First-principles data

## In3BAsSb3 (space group Pm)
PBEsol results
incompressibility: 51 GPa

## ordered Ra2SrSe2.5S0.5 (space group C2/m)
r²SCAN results
incompressibility: 39 GPa

## Ca2GaIO6 (space group R3)
LC-ωPBE results
incompressibility: 60 GPa

## AgNi2Y3 (space group P4/mmm)
HSE06 results
incompressibility: 78 GPa

## Na2LiSb (space group F-43m)
PBEsol results
incompressibility: 26 GPa

## CuRh2Sc (space group P4/mmm)
HSE06 results
incompressibility: 168 GPa

## CsI2K2ORb (space group I4mm)
N12 results
incompressibility: 10 GPa

## MoTaW4 (space group Cmmm)
EAM (force field) results
incompressibility: 279 GPa

## InS2Sb3Se2Te2 (space group Cm)
PET-OMat-S+D3(BJ) (machine-learned potential) results
incompressibility: 36 GPa

## As2B5P2Sb (space group R3m)
MACE-MPA-0 (machine-learned potential) results
incompressibility: 151 GPa

## BaLi4Sb2 (space group R-3m)
PBEsol results
incompressibility: 31 GPa

## AlLaLiZn2 (space group Imm2)
PBEsol results
incompressibility: 57 GPa